DFT-LDA run on Ti3S3Se2Te (P3m1) (remark: doubtful: it includes the strain energy of another functional's geometry) finished: E_f = -1.23 eV atom⁻¹
DFT (PBEsol) run on TaNiAgAl (F-43m) finished: E_f = -0.01 eV atom⁻¹
SevenNet-0 (machine-learned potential) run on SnSO3 (P2_1/m) finished: E_f = -1.24 eV atom⁻¹
DFT (PBEsol) run on Nb3IrPdIn3 (P-6) finished: E_f = -0.21 eV atom⁻¹
DFT (PBEsol) run on FeGaAl (I4mm) finished: E_f = -0.26 eV atom⁻¹
r2SCAN meta-GGA run on Zr3MnAl3Si2 (P-62m) finished: E_f = -0.61 eV atom⁻¹
DFT-LDA run on Fe3Al5 (P4/mmm) finished: E_f = -0.45 eV atom⁻¹
HSE06 hybrid DFT run on Mg2PbZnTe4 (Pm) finished: E_f = -0.68 eV atom⁻¹
DFT-LDA run on Pb3Sb2O8 (C2/m) (remark: doubtful: it includes the strain energy of another functional's geometry) finished: E_f = -1.43 eV atom⁻¹
r²SCAN+D3(BJ) run on HfZr2Se3Te2S (Cm) finished: E_f = -1.43 eV atom⁻¹
OFR2 run on CaCdAs (C2/m) finished: E_f = -0.79 eV atom⁻¹
HSE06 hybrid DFT run on Pd8Al (I4/mmm) (remark: doubtful: it includes the strain energy of another functional's geometry) finished: E_f = -0.39 eV atom⁻¹